crystal	space group	case	functional	remark	result
4H-SiC	P63mc	N on C's site next to a vacancy of C, on the hexagonal site of C and the quasi-cubic site of C, net spin 0 μB at charge +3 and 1 μB at charge +2, in a metastable form at charge +2	HISS	the pair isn't bound at some charges; such values missed their lab check	emission width at 0 K (electron capture at charge +3) 0.37 eV; emission width at 0 K (hole capture at charge +2) 0.43 eV
C	Fd-3m	Na on C's site, net spin 2 μB at charge +1 and 3 μB at charge 0, in a metastable form at charge +1	DD-r2SCAN	may be a broken-symmetry spin state; such values missed their lab check	emission width at 0 K (electron capture at charge +1) 0.16 eV; emission width at 0 K (hole capture at charge 0) 0.17 eV
m-HfO2	-	O vacancy defect complexed with an O vacancy defect, O sites: CN = 4 to Hf, d_avg = 2.20 Å, and CN = 4 to Hf, d_avg = 2.20 Å, M = 0 μB (q = -2), 1 μB (q = -3)	DFT-r2SCAN	the spin is unsure; one charge would lose its carrier to a band; the host also self-traps holes; such values missed their lab check	emission width at 0 K (hole capture at charge -3) 0.41 eV
ordered Hf0.5Zr0.5O2	No. 7	Ag-for-Hf substitution, total magnetic moment 0 μB for q = -1 and 1 μB for q = -2	DFT-r2SCAN	such values missed their lab check	emission width at 0 K (electron capture at charge -1) 0.55 eV
wurtzite AlN	-	vanadium-for-Al substitution, total magnetic moment 2 μB for q = 0 and 3 μB for q = -1	DFT-r2SCAN	such values missed their lab check	emission width at 0 K (hole capture at charge -1) 0.60 eV